compound & space group & functional & remark & result \\
\hline
Al$_{2}$Mg$_{3}$Sc$_{2}$ & Cmmm & r²SCAN & elastically unstable & elastic constant (C11) 115 GPa; elastic constant (C12) 31.9 GPa; elastic constant (C13) 48.2 GPa; elastic constant (C22) 117 GPa; elastic constant (C23) 16.0 GPa; elastic constant (C33) 92.6 GPa \\
BiCsGeS$_{4}$ & P2$_{1}$/c & r2SCAN+rVV10 & - & elastic constant (C44) 10.1 GPa; elastic constant (C55) 8.5 GPa; elastic constant (C66) 13.8 GPa; elastic constant (C15) 8.6 GPa; elastic constant (C25) -1.6 GPa; elastic constant (C35) -1.1 GPa \\
PtRhGe$_{2}$ & Pmn2$_{1}$ & r²SCAN & - & elastic constant (C11) 239 GPa; elastic constant (C12) 129 GPa; elastic constant (C13) 123 GPa; elastic constant (C22) 328 GPa; elastic constant (C23) 122 GPa; elastic constant (C33) 246 GPa \\
AgLa$_{2}$CsS$_{4}$ & Cmcm & r2SCAN+rVV10 & - & elastic constant (C44) 18.7 GPa; elastic constant (C55) 24.5 GPa; elastic constant (C66) 34.6 GPa \\
BiLa$_{4}$SbSe$_{2}$ & P2/m & r2SCAN+rVV10 & - & elastic constant (C44) 53.9 GPa; elastic constant (C55) 53.0 GPa; elastic constant (C66) 38.2 GPa; elastic constant (C15) -24.2 GPa; elastic constant (C25) 22.7 GPa; elastic constant (C35) 0.9 GPa \\
Mn$_{2}$Ca$_{2}$Ge$_{2}$N & C2/m & r²SCAN & - & elastic constant (C46) 11.2 GPa \\
AlMnCoO$_{4}$ & P4$_{1}$22 & r2SCAN+U & - & elastic constant (C11) 319 GPa; elastic constant (C12) 114 GPa; elastic constant (C13) 163 GPa; elastic constant (C33) 269 GPa; elastic constant (C44) 103 GPa; elastic constant (C66) 52.4 GPa \\
SnMg$_{3}$Sc$_{4}$ & R$\bar{3}$m & r²SCAN & - & elastic constant (C11) 124 GPa; elastic constant (C12) 35.5 GPa; elastic constant (C13) 16.5 GPa; elastic constant (C33) 144 GPa; elastic constant (C44) 28.6 GPa; elastic constant (C14) -25.9 GPa \\
Sn$_{2}$Pd$_{2}$NbSc & Pmn2$_{1}$ & r²SCAN & - & elastic constant (C44) 64.8 GPa; elastic constant (C55) 65.0 GPa; elastic constant (C66) 45.9 GPa \\
FeRbSe$_{2}$ & C2/c & r2SCAN+rVV10 & - & elastic constant (C46) -3.1 GPa \\
Sr3Au4Bi2 & C2/m & r2SCAN+rVV10 & - & elastic constant (C11) 77.2 GPa; elastic constant (C12) 51.3 GPa; elastic constant (C13) 32.9 GPa; elastic constant (C22) 114 GPa; elastic constant (C23) 48.3 GPa; elastic constant (C33) 75.8 GPa \\
Yb$_{3}$Ge$_{5}$ & P$\bar{6}$2m & r²SCAN & - & elastic constant (C11) 115 GPa; elastic constant (C12) 25.6 GPa; elastic constant (C13) 30.3 GPa; elastic constant (C33) 127 GPa; elastic constant (C44) 51.3 GPa \\
Ba2Sr6PdPt & Fm-3m & r²SCAN & - & elastic constant (C11) 37.6 GPa; elastic constant (C12) 11.3 GPa; elastic constant (C44) 10.1 GPa \\
Ru$_{2}$CaSr$_{3}$O$_{9}$ & P2$_{1}$/c & r²SCAN & - & elastic constant (C44) 71.0 GPa; elastic constant (C55) 70.9 GPa; elastic constant (C66) 76.8 GPa; elastic constant (C15) 3.6 GPa; elastic constant (C25) -17.8 GPa; elastic constant (C35) 10.2 GPa \\
LiInF4 & Pbcn & r²SCAN & - & elastic constant (C44) 28.1 GPa; elastic constant (C55) 66.0 GPa; elastic constant (C66) 39.4 GPa \\
Cd(H2PO4)2·2H2O & P21/c & r2SCAN+rVV10 & - & elastic constant (C11) 59.1 GPa; elastic constant (C12) 37.2 GPa; elastic constant (C13) 34.8 GPa; elastic constant (C22) 93.7 GPa; elastic constant (C23) 49.2 GPa; elastic constant (C33) 78.1 GPa \\
Rh$_{5}$Nb$_{4}$Ti & P4/mmm & r²SCAN & - & elastic constant (C11) 378 GPa; elastic constant (C12) 120 GPa; elastic constant (C13) 178 GPa; elastic constant (C33) 372 GPa; elastic constant (C44) 99.1 GPa; elastic constant (C66) 34.9 GPa \\
ZrBaO$_{3}$ & Imma & r²SCAN & - & elastic constant (C44) 91.0 GPa; elastic constant (C55) 101 GPa; elastic constant (C66) 89.0 GPa \\
Dy4B4O11F2 & C2/c & r²SCAN & - & elastic constant (C11) 295 GPa; elastic constant (C12) 99.7 GPa; elastic constant (C13) 92.4 GPa; elastic constant (C22) 277 GPa; elastic constant (C23) 119 GPa; elastic constant (C33) 258 GPa \\
In$_{4}$RuSc$_{5}$ & P4/mmm & r²SCAN & - & elastic constant (C11) 127 GPa; elastic constant (C12) 47.0 GPa; elastic constant (C13) 75.3 GPa; elastic constant (C33) 79.7 GPa; elastic constant (C44) 63.1 GPa; elastic constant (C66) 51.3 GPa \\
NH$_{4}$Li(NH$_{3}$)$_{4}$PNH$_{2}$S$_{3}$·NH$_{3}$ & P$\bar{1}$ & r2SCAN+rVV10 & - & elastic constant (C44) 10.1 GPa; elastic constant (C55) 7.0 GPa; elastic constant (C66) 5.5 GPa; elastic constant (C14) 2.1 GPa; elastic constant (C15) 0.3 GPa; elastic constant (C16) -1.2 GPa \\
Al$_{2}$CuRhLa & P4/nmm & r²SCAN & - & elastic constant (C11) 179 GPa; elastic constant (C12) 62.0 GPa; elastic constant (C13) 69.7 GPa; elastic constant (C33) 122 GPa; elastic constant (C44) 45.9 GPa; elastic constant (C66) 53.4 GPa \\
AgRb$_{2}$AsS$_{4}$ & P$\bar{1}$ & r2SCAN+rVV10 & - & elastic constant (C45) 1.4 GPa; elastic constant (C46) -1.7 GPa; elastic constant (C56) 0.9 GPa \\
Rh$_{7}$Ti$_{4}$Si$_{6}$ & Im$\bar{3}$m & r²SCAN & - & elastic constant (C11) 332 GPa; elastic constant (C12) 145 GPa; elastic constant (C44) 103 GPa \\